First-principles data

Task: estimate the PBEsol+DMFT at 600 K with a fixed double counting, paramagnetic result for AuMn<sub>3</sub> [P6<sub>3</sub>/mmc, #194] (double counting: fixed, kelvin: 600).
Answer: paramagnet's gap by DMFT 0.0 eV, paramagnet's largest lasting local moment along one axis by DMFT 3.70 μB and largest instantaneous local moment along one axis by DMFT 3.83 μB

Q: What does DFT-r2SCAN give for CoMnAs [F-43m, #216]?
A: The density is 7.37 g/cm³, the cohesive energy is 3.86 eV/atom and the states at Fermi level is 0.576 per eV per atom.

Task: estimate the r2SCAN+rVV10 result for As<sub>2</sub>Se<sub>2</sub>S [C2/m, #12].
Answer: formation energy -0.1 eV/atom

Q: What does DFT-r2SCAN give for MoZrN<sub>2</sub>(10-11) [P6<sub>3</sub>/mmc, #194]?
A: The work function is 3.0 eV.

Task: estimate the DFT-r2SCAN result for Al<sub>2</sub>Ga<sub>3</sub>N<sub>5</sub> [P3m1, #156].
Answer: density 5.04 g/cm³, energy above competing phases 6 meV/atom and cohesive energy 5.00 eV/atom

Task: estimate the DFT-r2SCAN result for YLiCs<sub>2</sub>F<sub>6</sub> [Fm-3m, #225].
Answer: formation energy -3.6 eV/atom

Task: estimate the r2SCAN+U result for AlCoO<sub>3</sub> [R-3, #148].
Answer: net magnetic moment 0.0 μB/atom

Task: estimate the r2SCAN+rVV10 result for AgCu<sub>3</sub>PO<sub>2</sub> [P1, #1].
Answer: volume 13 Å³/atom

Q: What does r2SCAN+U give for Cu8GeSi3O16 [C222]?
A: The shear modulus is 63 GPa and the Young's modulus is 160 GPa.

Task: estimate the DFT-r2SCAN result for AlPtHfLi [P6<sub>3</sub>mc, #186].
Answer: formation energy -0.8 eV/atom

Q: What does DFT-r2SCAN give for Fe<sub>8</sub>Nb<sub>7</sub>Sb<sub>8</sub> [F-43m, #216]?
A: The shear modulus is 72 GPa and the Young's modulus is 184 GPa.

Q: What does DFT-r2SCAN give for Rh<sub>2</sub>BaGe<sub>2</sub>As<sub>4</sub> [Pc, #7]?
A: The formation energy is -0.5 eV/atom.